formula  system  method  remark  Fermi level below the valence band edge [eV]  Fermi level below the conduction band edge [eV]
GaAlAs2 (P-4m2) with Si on 6.25% of the As sites (1.4×10²¹ cm⁻³)  ordered alloy, periodic array of neutral dopants, at the undoped r2SCAN lattice, no spin-orbit coupling  TASK on r2SCAN geometries  not checked against measurements  0.236  2.126